With HSE06-D3(BJ)//r2SCAN+rVV10, we obtain for the reaction O-SiHCl2* + H2 → O-SiH2Cl* + HCl (co-reactant's ligand exchange; following O-H* + SiHCl3 → O-SiHCl2* + HCl; the grafted Si is bonded to one O of the surface) on (101) surface of α-cristobalite SiO2 with 4.9 Q³ silanols per nm² (in-plane supercell area of 1.63 nm²) a calculated E_gap (thin slab, incl. surface states, before reaction) of 7.79 eV, a vacuum-aligned highest occupied eigenvalue of the initial slab of -9.01 eV, an E_LUMO of the slab vs. vacuum (before the step) of -1.22 eV, a calculated thin-slab band gap including surface states at the transition state of 6.31 eV, a calculated electronic gap of the thin slab model with its surface states following the reaction and release of any volatile product of 7.12 eV and an E_HOMO (slab, vs. vacuum, after reaction, any gas product removed) of -8.41 eV.